crystal, symmetry, method, result
Sc2CS, P3m1, MACE-MPA-0 (machine-learned potential), cell volume per atom 19.2 Å³ per atom
SrGa2Al2, Imm2, PET-OMAD-S (machine-learned potential), wavenumber of the lowest-lying optical phonon at the Brillouin zone centre (negative if imaginary) 25.04 cm⁻¹